Calculated properties

gas-phase ion-pair formation e⁻ + IrCp(CO)(N2) → IrCp(N2)⁻ + CO⁺ + e⁻; ωB97M-V//ωB97X-D3(BJ) (remark: not checked against measurements); thermochemical reaction threshold ΔE(0 K): 15.74 eV
vacancy-compensated Ba-doped Hf0.5Zr0.5O2 (monoclinic, P21/c) with 9.38% Ba on cation sites and 4.69% vacancies on O sites, zero stress, one Zr15Hf14Ba3O61 special quasirandom structure (SQS); HSE06 on r²SCAN+rVV10 geometries (remark: not checked against measurements; a more distorted form of the stress-free polar phase is lower); energy difference from the polar Pca2_1 phase, E − E(Pca2_1): -44.2 meV per formula unit
amorphous InGaZnO4 (cooled at 3 K/ps), O atom (bonded to 1 In, 1 Ga and 1 Zn; to 2 In, 1 Ga and 1 Zn without the defect; 3.17 Å from the defect) at interstitial H (charge +1; as a hydroxyl; nearest metals Zn at 2.4 Å, In at 2.6 Å, In at 2.7 Å, Zn at 2.9 Å and Zn at 3.0 Å); HSE06 on r²SCAN geometries (remark: such values missed their lab check; a learned potential made the glass); ¹⁷O quadrupolar coupling constant C_Q: 5.47 MHz
reaction Ru(C2H5)Cp(CO)2* + O* → Ru(cyclo[CCHCHCHCH])(C2H5)(CO)2* + OH* on Ru(10-11); harmonic transition-state theory on optB88-vdW//rev-vdW-DF2 (remark: the same calculation in rev-vdW-DF2 missed its lab check on barriers; a ligand is bound by another atom than usual; a pose with a barely broken bond is lower); lg(k_rev/s⁻¹) at 300 °C, site-normalised, unit coverages: -0.4
gas-phase dissociative electron attachment e⁻ + 4-FC6H4NH2 → C6H4F (SMILES Fc1cc[c]cc1) + NH2⁻, parent molecule: 4-fluoroaniline; CCSD(T)//ωB97X-D3(BJ) (remark: not checked against measurements); thermochemical reaction threshold ΔE(0 K): 3.67 eV
amorphous Al2O3 with 7.2 F per nm², ligand transfer F* + SiHCl(CH3)2 → H* + SiFCl(CH3)2, which hands H to a top Al atom (originally bonded to 2 O and 2 F), 1.11 nm² cell; transition-state theory on HSE06-D3(BJ)//r²SCAN+rVV10 (remark: r2SCAN+rVV10 missed its lab check on barriers; one patch of a glass that a learned potential made; the barrier may be largely the molecule's release from another site; the surface is metastable, as it has a lower form); base-10 logarithm of the forward rate per unoccupied site in s⁻¹, from the gas at 1 Torr, 150 °C: -4.1; base-10 logarithm of the forward rate per unoccupied site in s⁻¹, from the gas at 1 Torr, 250 °C: -3.3; base-10 logarithm of the forward rate per unoccupied site in s⁻¹, from the gas at 1 Torr, 350 °C: -2.7; log10 of the unimolecular rate constant in s⁻¹ at 150 °C, adsorbed state to transition state: -2.1; log10 of the unimolecular rate constant in s⁻¹ at 250 °C, adsorbed state to transition state: 0.6; log10 of the unimolecular rate constant in s⁻¹ at 350 °C, adsorbed state to transition state: 2.5
formation of CHCHCCH* and CH* from CHCHCHCCH* on (10-11)-oriented hexagonal MoSi2 with a terminating Si layer; rev-vdW-DF2; C···C distance in the TS, breaking bond: 1.96 Å; ν_imag of the transition state (magnitude, slab frozen): 476 cm^-1; net Bader charge of the adsorbate at the transition state: -3.72 e; ZPVE correction to the forward barrier height: -0.10 eV
otherwise hydrogen-terminated Si(001) 2x1 surface, reaction F* + H* → HF(g) (recombinative desorption) at the two atoms of one dimer (Ge-F and Ge-H), surface cell area 2.36 nm²; rev-vdW-DF2//r²SCAN+rVV10 (remark: r2SCAN+rVV10 missed its lab check on barriers); activation barrier: 1.61 eV; activation energy of the reverse reaction starting from the adsorbed products: 0.33 eV; energetic span of the reaction path, desorption included (largest rise from any state to a later one): 1.61 eV
elementary step Al(CH2CHCH2)* + * → Al* + CH2CHCH2* on IrAl(110) (Al/Ir termination); harmonic transition-state theory on rev-vdW-DF2 (remark: this method missed its lab check on barriers); log10(k_1/s⁻¹), forward step, T = 200 °C: 5.9; log10(k_1/s⁻¹), forward step, T = 300 °C: 7.1; log10(k_1/s⁻¹), forward step, T = 400 °C: 8.0; lg(k_rev/s⁻¹) at 300 °C, site-normalised, unit coverages: 5.4
GaAs, substitutional Sc on the Ga site (Sc_Ga), neutral defects at 1e20 cm⁻³; HSE06 (partly with r²SCAN force constants) + T-matrix and Boltzmann transport (remark: the same calculation in r2SCAN missed its lab check; from a small supercell, whose images affect the defect strongly); mean defect-induced phonon scattering rate at 0.5 THz: 0.072 ns⁻¹; mean defect-induced phonon scattering rate at 1 THz: 1.5 ns⁻¹; mean defect-induced phonon scattering rate at 1.5 THz: 15 ns⁻¹; mean defect-induced phonon scattering rate at 2 THz: 87 ns⁻¹; mean defect-induced phonon scattering rate at 3 THz: 34 ns⁻¹; mean defect-induced phonon scattering rate at 4 THz: 2.9 ns⁻¹
gas-phase reaction MoCl4(OiPr) → MoCl4 + OiPr; a collision-limit estimate on PBE0-D3(BJ) (remark: not checked against measurements); log10 of an upper bound on the high-pressure rate constant in s⁻¹ at 200 °C: -6.1; log10 of an upper bound on the high-pressure rate constant in s⁻¹ at 300 °C: -1.7; log10 of an upper bound on the high-pressure rate constant in s⁻¹ at 400 °C: 1.3
HfZrO4 (Pc), F on O's site next to N on O's site, polar orthorhombic phase, Hf and Zr in alternate (001) planes, charge +2, at a 3-fold site of O, C1 symmetry; HSE06 at r²SCAN's lattice (remark: the structure may be metastable in r2SCAN); nitrogen–oxygen bond distance in the defect center: 1.508 Å; average distance between the defect F atom and 2 neighboring Hf atoms: 2.200 Å